C10H10Na2O8S2 (P2_1/c); r2SCAN + SOC; valence-band spin splitting 0.00 meV; valence-band spin-splitting coefficient α 0.00 eV Å; CB spin splitting 0.00 meV; linear spin-splitting coefficient of the conduction band 0.00 eV Å